ZnAt2 (P-3m1, #164)
functional: rVV10
formation energy: -0.48 eV per atom

RhNiAl2 (Pmma, #51)
functional: SevenNet-l3i5 (machine-learned potential)
formation energy: -0.89 eV per atom

VIr3 (Pmmn, #59)
functional: MACE-MPA-0 (machine-learned potential)
formation energy: -0.43 eV per atom

KTlPb2Br6 (R3, #146)
functional: r2SCAN
formation energy: -1.34 eV per atom

YZr3N4 (Pm-3m, #221)
functional: r2SCAN
formation energy: -1.97 eV per atom

AgSeO4 (P-1, #2)
functional: PBEsol
formation energy: -0.44 eV per atom

Sr2OS (R-3m)
functional: PBEsol
remark: doubtful: two programs disagree under PBEsol
formation energy: -2.41 eV per atom

RhNi2Zn3 (P4/mmm, #123)
functional: HSE06
remark: doubtful: it includes the strain energy of another functional's geometry
formation energy: -0.37 eV per atom

CsLiHgF6 (P3m1, #156)
functional: r2SCAN
formation energy: -1.87 eV per atom

Mn2FeCoNi8 (Fmmm, #69)
functional: MS-PBEl
remark: not the ground state; doubtful: it includes the strain energy of another functional's geometry
formation energy: -0.07 eV per atom

LaRh2Ge2 (I4/mmm, #139)
functional: PBEsol
formation energy: -0.93 eV per atom

ordered W0.5Mo0.5Rh (Pmm2, #25)
functional: TM
formation energy: -0.17 eV per atom

In5Ga2P7 (I-4m2, #119)
functional: PET-OMAD-S (machine-learned potential)
formation energy: -0.24 eV per atom

MgHg3S2Te2 (Amm2, #38)
functional: HSE06
formation energy: -0.48 eV per atom

K2NaAuF6 (Fm-3m, #225)
functional: HSE06
remark: doubtful: a missing or small moment may come from starting with too little spin, or none
formation energy: -1.98 eV per atom

PbGeSi (C2/m, #12)
functional: SOGGA
remark: doubtful: it includes the strain energy of another functional's geometry
formation energy: 0.27 eV per atom

Al2AsSb (R3m)
functional: LDA
formation energy: -0.27 eV per atom

SiSb2Te4 (R-3m, #166)
functional: LDA
remark: doubtful: it includes the strain energy of another functional's geometry
formation energy: -0.04 eV per atom

BaMnZnF6 (P312, #149)
functional: r2SCAN
formation energy: -3.21 eV per atom

CrAg3S4 (P-43m, #215)
functional: BLYP
remark: doubtful: it includes the strain energy of another functional's geometry
formation energy: -0.27 eV per atom

Au2Te2Se (C2/m, #12)
functional: PBEsol
formation energy: -0.03 eV per atom

HfNbN (Pmn2_1, #31)
functional: r2SCAN+SOC
formation energy: -1.22 eV per atom

YSc2In3Se6 (C2/m, #12)
functional: r2SCAN
formation energy: -1.41 eV per atom

Sr2AuNi2 (Immm, #71)
functional: PBEsol
formation energy: -0.23 eV per atom